The etch step (*O)SiF3 + CH3F(g) → *OCH3 + SiF4(g) (CH3F breaking the last Si-O back bond; once the site has reacted with 2 HF) on (101)-oriented α-cristobalite SiO2 with 4.9 single surface silanol groups per square nanometer (1.63 nm² surface cell) was studied in RPBE//r2SCAN+rVV10 (remark: not checked against measurements), where its adsorption energy E_ads before reaction (negative = exothermic) equals -0.01 eV, its overall reaction energy (isolated reactants to isolated products) equals -0.40 eV, its energy of reaction from infinitely separated reactants to surface-bound products prior to desorption equals 0.08 eV and its desorption energy of the gas-phase product equals -0.48 eV. Within r2SCAN+rVV10, the etch step I(g) → I (on the site's own Ge), with the surface's Ge-I parted (the first reaction of I• near the Ge-Si back bond of (*Si)GeI3) on Si(111), with one H on each top Si atom (1.15 nm² cell) (remark: not checked against measurements; without the halogen atom's spin-orbit coupling) is found to have an E_ads before reaction (negative = bound) of -0.54 eV and a reaction energy from the separated reactants to the product of -0.56 eV. Within r2SCAN+rVV10, the reaction Si2H6(g) → Si2H5* + H* (dissociative adsorption) at the two atoms of one dimer (bare Ge and bare Ge) on otherwise H-passivated Si(001)-2×1 surface (2.36 nm² surface cell) (remark: not checked against measurements) is found to have an E_ads before reaction (negative = bound) of -0.43 eV and a reaction energy relative to the separated reactants of -1.90 eV. Within HSE06-D3(BJ)//r2SCAN+rVV10, the reaction N-SiH2I* + H → N-SiH2* + HI (ligand's removal by a hydrogen atom; following N-H* + SiH2I2 → N-SiH2I* + HI; the grafted Si is bonded to one NH of the surface) on NH2/NH-terminated β-Si3N4(0001) (6.0 and 6.0 nm⁻², respectively) (1.50 nm² supercell) (remark: not checked against measurements; no other adsorption site was searched) is found to have an adsorption energy E_ads of the reactant (negative = exothermic) of -0.06 eV. The reaction H(g) + H* → H2(g) (abstraction by a radical) at a surface C atom on H-covered diamond(001)-2×1 (1.01 nm² surface cell) was studied in rev-vdW-DF2//r2SCAN+rVV10 (remark: not checked against measurements), where its E_ads before reaction (negative = bound) equals -0.10 eV, its reaction energy ΔE, separated reactants → separated products equals -0.12 eV, its E_rxn with the gaseous product still adsorbed, relative to the separated reactants equals -0.19 eV and its E_des of the gaseous product equals 0.08 eV. Within r2SCAN+rVV10, the etch step (*C)3Si(OH) + HBr(g) → (*C)3SiBr + H2O(g) (HBr replacing OH) on (0001) face of 4H-SiC with every outermost silicon atom terminated by a single OH (0.98 nm² surface cell) (remark: not checked against measurements; on the hexagonally stacked one of this polytype's two terraces) is found to have an adsorption energy E_ads before reaction (negative = exothermic) of -0.32 eV, an overall reaction energy (isolated reactants to isolated products) of 0.52 eV, an energy of reaction from infinitely separated reactants to surface-bound products prior to desorption of 0.02 eV and a desorption energy of the gas-phase product of 0.50 eV. The ligand transfer F* + SiHCl(CH3)2 → Cl* + SiHF(CH3)2, which hands Cl to a top In atom (originally bonded to 3 O and 3 F) on fluorinated bixbyite In2O3(111), with 3.4 F per nm² (1.78 nm² cell) was studied in RPBE//r2SCAN+rVV10 (remark: not checked against measurements), where its E_ads before reaction (negative = bound) equals 0.37 eV, its overall reaction energy, separated reactants to separated products equals -0.51 eV, its energy change from the separated reactants to the products as adsorbed, desorption not included equals -0.23 eV and its desorption energy (E_des) of the gas-phase product equals -0.29 eV. The reaction Zn(C2H5)2(g) → ZnC2H5* + C2H5* (dissociative adsorption; ZnC2H5 goes to the P atom and C2H5 to the In atom) at two bonded surface atoms (bare In and bare P) on clean cation-polar (A) InP(111)-2×2 surface (1.80 nm² surface cell) was studied in rev-vdW-DF2//r2SCAN+rVV10 (remark: not checked against measurements), where its E_ads before reaction (negative = bound) equals -0.56 eV and its reaction energy relative to the separated reactants equals -1.72 eV.